Computed values

compound; space group; functional; remark; formation enthalpy [eV/atom]
SnMoO4; I41md; SCAN; "not the ground state; doubtful: it includes the strain energy of another functional's geometry"; -1.98